DFT results

Compound & Space group & Case & Theory & Remark & Result \\
\hline
clean W(110) & - & reaction [C2H5O]* + MoCl5 → Cl* + [C2H5O]MoCl4 at a full inhibitor layer of ethanol (bound by EtOH → C2H5O* + ½ H2; 6.7 per nm²), 1.48 nm² cell & rev-vdW-DF2//r2SCAN+rVV10 & not checked against measurements; a lower path may exist; from a constrained structure, not a true saddle & E$_{TS}$ − E(separated reactants) 0.06 eV \\
polar o-HfO$_2$ with 6.25% of the cations replaced by Ce & - & (111) film at -2% biaxial strain, one quasi-random Hf30Ce2O64 cell, uniform polarization reversal with the polar and spacer layers swapping roles & r2SCAN meta-GGA & not checked against measurements & transition-state energy for polarization switching, relative to the initial polar state 48.1 meV per formula unit; energy difference between the reversed and initial states at fixed dopant positions 0.0 meV per formula unit; spontaneous polarisation along c, taken as half the switched charge 52.5 μC/cm² \\
reaction of the H$_2$F$_3$⁻ anion with Si(OH)$_2$F–OSiH$_3$ (model compound for SiO$_2$) that cleaves the Si–O linkage in water & - & 3 further explicit waters, etchant at 1 mol/L, associative path & LC-ωPBE-D3(BJ)/SMD//B3LYP-D4 & this method missed its lab check & free energy of the pre-reaction complex with respect to the isolated reactants at 25 °C 14.2 kJ mol⁻¹; free energy of the Si–F bond-forming transition state TS1 relative to the isolated reactants at 25 °C 41.1 kJ mol⁻¹; relative Gibbs energy of the intermediate adduct (25 °C, separated reactants taken as zero) 12.1 kJ mol⁻¹; Gibbs free energy of TS2 (Si–O bond cleavage with 2 H transfers) relative to the separated reactants at 25 °C 38.7 kJ mol⁻¹; free energy of the product complex with respect to the isolated reactants at 25 °C 15.9 kJ mol⁻¹ \\
the gas-phase silylation TaF5 + Si2Cl6 → Ta(SiCl3)F4 + SiCl3F & - & - & ωB97X-D3(BJ) & - & newly formed Ta–Si bond distance in product 1 2.61 Å; Mayer bond order between the newly bonded Ta and Si atoms in the first product 0.89; Hirshfeld charge of Ta in the first product 0.84 e; r_Si–F (new bond in product 2) 1.58 Å; second-product Mayer bond order for the newly created Si–F bond 1.18; q$_{Hirshfeld}$(Si) in product 2 0.42 e \\
SiN:H (amorphous, H content 20 at.%, model Si$_{44}$N$_{62}$H$_{26}$) & - & reaction Si-H + H2S → Si-SH + H2 of one molecule with one Si-H bond, at one 1.48 Å bond picked for a low product, with the attacked Si bonded to 1 H and 3 N, and the leaving H to 1 Si & r2SCAN+rVV10 & this method missed its lab check on reaction energies; the glass is a bond-switching model & energy of reaction (referenced to the free gas and pristine glass, with the byproduct desorbed to the gas phase, negative when favorable) -0.95 eV \\
amorphous In-Zn oxide (In:Zn = 1:3) & - & O atom (bonded to 1 In and 4 Zn; 2.58 Å from the defect) at an O vacancy holding one H (charge -1; as H on metal; the missing O was bonded to 2 In and 2 Zn; nearest metals Zn at 1.8 Å, In at 2.0 Å, In at 2.3 Å, Zn at 2.4 Å and Zn at 3.3 Å) & r2SCAN meta-GGA & not checked against measurements; a learned potential made the glass; it may ionize in a larger cell; metals trap two of the electrons, and in HSE06 such forms are almost never as stable as charge +1; without the cell's charged background, about 0.2 eV higher per unit of positive charge; with the core hole its sign may differ & initial-state O 1s core-level shift (CLS) from the mean O binding energy in the defect-free film 0.00 eV; O 1s binding energy shift in the initial-state approximation, relative to the same atom without the defect 0.15 eV \\
gaseous MoHF & - & name: fluorohydridomolybdenum & PBE0-D3(BJ)//ωB97X-D3(BJ) & not checked against measurements & IP_vert 8.67 eV; adiabatic ionization energy (AIE) 8.57 eV; E(neutral) − E(anion) with both at the neutral equilibrium geometry 0.56 eV; AEA 1.26 eV; vertical detachment energy (VDE) of the anion 2.24 eV \\
In$_2$O$_3$ (cubic, Ia-3) with a substitutional Zr content of 9.5×10²⁰/cm³ (3.12% of In lattice sites) & - & periodic array of neutral dopants, site beside 6 O, at the undoped r2SCAN lattice, site symmetry 2, no spin-orbit coupling & HSE06 on r2SCAN geometries & not checked against measurements; another form is close in energy, and other methods may prefer it & Fermi energy above the conduction band edge for jellium doping of the pure host to the same electron density 1.230 eV \\
reaction 57/4 Mo3Si(s) + MoH2Cp2(g) → 19/4 Mo5Si3(s) + 10 Mo2C(s) + 6 H2(g) & - & - & RPBE//rev-vdW-DF2 & this method missed its lab check, putting depositions too far uphill & ΔE$_{elec}$ of reaction -1.16 eV; Gibbs free energy change at 200 °C for gaseous reactants and products each at 1 bar -5.41 eV; Gibbs free energy change at 300 °C for gaseous reactants and products each at 1 bar -6.03 eV; Gibbs free energy change at 400 °C for gaseous reactants and products each at 1 bar -6.66 eV \\
Mo substituting for Si at the coincidence interface of tetragonal MoSi2(110) with Ti(0001) & - & most stable site, one antisite atom per 0.71 nm², matched at 4:9 surface cells, rotated by 0.1°, Ti strained by 2.8% and 2.5% & r2SCAN meta-GGA & an idealized interface, with no sites tried inside the Ti; a lower, rearranged form isn't counted & d$_{min}$(Mo-Si) at the antisite atom 2.58 Å; nearest-neighbor Mo-Mo separation around the Mo antisite 2.60 Å; d$_{min}$(Mo-Ti) at the antisite atom 2.62 Å; local magnetic moment (Hirshfeld) on the Mo antisite atom 0.00 μ_B; Voronoi polyhedron volume, Mo antisite 14.6 Å³ \\
MoP & P-6m2 & free-standing 1.75 nm thick (0001) film, 11 atomic layers, both faces Mo-terminated, with 5.5 H atoms/nm² adsorbed in an ordered layer on the top face, 300 K, current along [1-100] & PBEsol + non-self-consistent spin-orbit coupling on rescaled r2SCAN geometries & not checked against measurements & ballistic conductance per unit width for a Fermi level shift of -0.2 eV 13.9 G₀/nm; ballistic conductance per unit width for a Fermi level shift of -0.1 eV 12.8 G₀/nm; ballistic conductance per unit width for a Fermi level shift of +0.1 eV 12.9 G₀/nm; ballistic conductance per unit width for a Fermi level shift of +0.2 eV 13.1 G₀/nm \\
α-cristobalite SiO$_2$(101) with OSiMe3 and OH coverages of 2.4 and 2.4 nm⁻² & - & O atom (in C2H4O; bonded to C, and to Si of the surface; accepting an H bond from O) of reacted MeCHO (turned into C3H7O (with CH3 from the slab, on Si)), coverage 0.61 per nm² & r2SCAN+rVV10 & one of several forms of this termination; other products may be lower & O–C bond length 1.44 Å; bond length between adsorbate O and surface Si 1.66 Å; acceptor···H separation in the H bond accepted from O–H 2.03 Å; height above the topmost non-hydrogen atom of the adsorbate-free surface -1.1 Å \\
CHCCHCHCCH adsorbed on Mo(111) & - & - & detailed balance with unit sticking on RPBE//rev-vdW-DF2 & the same calculation in rev-vdW-DF2 missed its lab check on binding energies & log₁₀ of the desorption rate coefficient in s⁻¹ at 200 °C -36.3; log₁₀ of the desorption rate coefficient in s⁻¹ at 300 °C -26.4; log₁₀ of the desorption rate coefficient in s⁻¹ at 400 °C -19.4 \\
monoclinic IGZO & P2/m & N$_{\mathrm{O}}$ defect, Ga and Zn ordered in rows, charge +4, C1 symmetry & HSE06 at r2SCAN's lattice & further local modes may be missing & average N–O bond length over 2 bonds to the defect N 1.343 Å \\
SiMe3(NMe2) adsorbed on β-Si3N4(0001) with 6.0 F and 6.0 NH per nm² & - & coverage 0.67 per nm², intact & ωB97M-V//r2SCAN+rVV10 & not checked against measurements & adsorbate binding energy E$_b$ (more negative = stronger binding) -0.57 eV \\
m-hafnia & - & Au$_{\mathrm{Hf}}$ defect, charge -3, atom: O with 3 Hf at 2.04 to 2.15 Å, 2.4 Å from the defect & r2SCAN meta-GGA & - & ground-state q$_{Bader}$(O) -1.31 e; change in O Bader charge relative to the perfect crystal 0.04 e \\
bare Ru(0001) & - & inhibitor layer of 1,3-diisopropylimidazol-2-ylidene (bound by IiPr → C9H15N2* + ½ H2), 1.57 nm² cell & optB88-vdW//r2SCAN+rVV10 & r2SCAN+rVV10 missed its lab check on layers' densities and losses; its electronic state is in doubt & ΔE$_{rxn}$ per added molecule, 1.9 → 2.5 nm⁻² 0.80 eV \\
vapor-phase SbCl$_2$(NCO) splitting into neutral SbCl$_2$ and NCO fragments & - & - & ωB97M-V//ωB97X-D3(BJ) & not checked against measurements & bond dissociation energy (BDE) at 0 K 3.31 eV \\
otherwise clean Si(001)-(2×1) with one subsurface Ge atom directly below the reaction site & - & reaction SiH2* → SiH* + H* (decomposition of an adsorbed fragment; the group's H moves to a surface Si atom that is two bonds from its site) bridging the two atoms of one dimer (Si and Si), 2.36 nm² cell & HSE06-D3(BJ)//r2SCAN+rVV10 & not checked against measurements; the path was followed in a higher electronic state & reaction energy (negative = exothermic) 0.13 eV \\
amorphous In-Ga-Zn oxide (In:Ga:Zn = 1:3:2) & - & O atom (bonded to 2 Ga and 1 Zn at 1.79 to 2.05 Å), defect-free, quenched sample 1 & r2SCAN meta-GGA & such values missed their lab check; a learned potential made the glass; the sign means little, as η is near 1 & electric quadrupole coupling constant C_Q of the O-17 nucleus -5.31 MHz; quadrupolar asymmetry 0.97 \\
gaseous InH(NMe2)2 & - & - & PBE0-D3(BJ) & - & r(In-H) between the central atom and the ligand 1.708 Å; r(In-N) between the central atom and the ligand 2.018 Å; intrinsic atomic orbital charge on the central In 0.86 e; net atomic charge of the central indium atom by Bader partitioning 1.41 e \\
gas-phase dissociation Me2NNH2 → NMe2 + NH2 & - & parent molecule: 1,1-dimethylhydrazine & PBE0-D3(BJ)//ωB97X-D3(BJ) & not checked against measurements & bond dissociation energy (BDE) at 0 K 2.48 eV \\
single In atom on unsupported graphene with a six-carbon pore, one hexagon in size, whose 6 pore-edge atoms are substituted by N & - & - & HSE06+rVV10 on r2SCAN+rVV10 geometries & the same calculation in r2SCAN+rVV10 missed its lab check & E$_b$ at the lowest-energy site, relative to the free atom (positive = bound) 3.82 eV; saddle-point energy for permeation relative to the free atom -3.58 eV; energy of the lowest-energy site referenced to the adatom on the pristine sheet -2.88 eV; energy relative to an adatom on the pristine sheet at the transition state for passing through -2.64 eV \\
gas-phase bond fission of GaF$_2$Cl yielding GaFCl + F & - & - & PBE0-D3(BJ)//ωB97X-D3(BJ) & not checked against measurements & bond dissociation energy (BDE) at 0 K 4.98 eV \\